Simulation summary

compound  system  theory  remark  result
amorphous HfO₂ film surface with an areal OH density of 6.7/nm²  reaction O-[C3H9Si]* + HfCl4 → O-HfCl3* + [C3H9Si]Cl at a full inhibitor layer of (dimethylamino)trimethylsilane (bound by SiMe3(NMe2) + H* → SiC3H9* + C2H7N; 2.5 per nm²), 1.19 nm² periodic slab, gas held at 10 Pa  transition-state theory on HSE06-D3(BJ)//r2SCAN+rVV10  not checked against measurements; one patch of a glass that a learned potential made; with estimated vibrations  log10 of the first-order rate constant for reaction of the adsorbed species, in s⁻¹, at 250 °C 0.6
Mo(110) (clean surface)  reaction Mo(PhEt)2 → Mo(PhEt)* + PhEt* (Mo(PhEt)2 = bis(ethylbenzene)molybdenum) at a full inhibitor layer of aniline (bound by aniline → C6H6N* + ½ H2; 2.6 per nm²), 1.54 nm² periodic slab, gas held at 10 Pa  transition-state theory on optB88-vdW//r2SCAN+rVV10  not checked against measurements; a structure isn't fully relaxed; from a constrained structure, not a true saddle; its electronic state is in doubt; the final products' energy is unknown; the inhibitors move aside, over an unknown barrier; with estimated vibrations  log10 of the site-normalised net rate (s⁻¹) at 150 °C, parallel reactions not considered -60.5; log10 of the site-normalised net rate (s⁻¹) at 250 °C, parallel reactions not considered -49.1; log10 of the site-normalised net rate (s⁻¹) at 350 °C, parallel reactions not considered -41.4